With WC, we obtain for ErOF [R-3m] a net moment of 1.00 μB per atom.
Calculations on TiVMo<sub>2</sub>O<sub>6</sub> [R3] (+3.6% equibiaxial strain in (0001), other strain components zero) with DFT-r2SCAN (remark: doubtful: the cells may be in different spin or electronic states, so their differences needn't come from the stated change) yield a net moment of 0.54 μB per atom.
Calculations on EuAgSeF [P4/nmm] (ε_[110] = +3%, uniaxial) with SOGGA yield a net moment of 1.74 μB per atom.
With rev-vdW-DF2, we obtain for full-Heusler Co<sub>2</sub>MnGa a net moment of 1.02 μB per atom. Experimentally, Co2MnGa (Fm-3m) has a saturation moment per atom of 1.01 μB (L21, spontaneous magnetisation at 4.2 or 5 K).
With DFT-HSE06, we obtain for LiFe<sub>2</sub>Si [Fm-3m] a net moment of 1.59 μB per atom.
Calculations on HfMnAu<sub>4</sub> [C2/m] (+1.5% shear deformation between [010] and [100]) with r2SCAN+rVV10 yield a net moment of 0.73 μB per atom.
With DFT-r2SCAN, we obtain for Cs2MnI5Br [I4mm] a net moment of 0.34 μB per atom.
Calculations on SrMn2F6 [P-31m] with DFT-HSE06 yield a net moment of 1.11 μB per atom.